compound & space group & theory & result \\
\hline
Cd₂Br₃Cl & Pm & r2SCAN+rVV10 & number of electrons in occupied 4d states per Cd atom 10; centroid of the occupied Cd 4d PDOS (E_VBM = 0) -6.98 eV; number of electrons in occupied 4p states per Br atom 5.6; centroid of the occupied Br 4p PDOS (E_VBM = 0) -1.41 eV; number of electrons in occupied 3p states per Cl atom 5.7; centroid of the occupied Cl 3p PDOS (E_VBM = 0) -1.96 eV \\
Sr₃CaMn₂FeO₁₀ & I4mm & HSE06 & calculated band gap 0.00 eV \\
Hf₂VMn₃ & R3̄m & r²SCAN & E_f -0.19 eV per atom \\
Ta₂V₄Co₃C₃ & C2/c & r²SCAN & density of states at the Fermi level with spin-orbit coupling 0.53 per eV per atom; cohesion energy calculated with SO coupling 6.26 eV per atom \\